Computed values

tetragonal SiS2, neutral Va_S, calculated in a cell of 24 atoms; PBEsol0; calculated width of the largest electronic gap close to EF 4.491 eV; calculated energy gap between occupied and unoccupied states 4.491 eV
ScGa2AlO6 in R3, Cd substituting for Ga (site 2 of 2), 1 in 8; r²SCAN (remark: doubtful); total magnetic moment per cell 1 Bohr magnetons
TaWSSe3 in P3m1; rVV10 (remark: doubtful: the average over energy may be far from the value at the Fermi level itself, and can even change the other way); electronic density of states near the Fermi level (within about 0.4 eV) 0.361 states/eV per atom
Sn2SbCl in R-3m, Bi_Sb, 1/7 substitution; HSE06; calculated energy gap between occupied and unoccupied states 0.000 eV
rutile IrO2, Al_Ir, 1/8 substitution; PBEsol; unit-cell parameter a 4.474 angstrom; cell parameter along the c axis 3.124 angstrom; mean dopant–neighbour distance over the 6 closest atoms 1.916 angstrom; relative variation of the volume per atom -1.781 %
(1 1 0)-oriented Nb2Cr2CN surface in P4mm, film 4.3 angstroms in thickness; PBE (remark: doubtful); electronic density of states near the Fermi level (within about 0.2 eV) 0.594 states/eV per atom
BiSbSTe2 in R3m, nanosheet, 2L; HSE06@PBE (remark: doubtful); electron affinity χ 4.19 eV
(0001)-oriented LiMg2 surface in P63/mmc, film 15.1 angstroms in thickness; r²SCAN+D3(BJ) (remark: doubtful: it includes the strain energy of another functional's geometry); surface energy γ 0.88 J/m²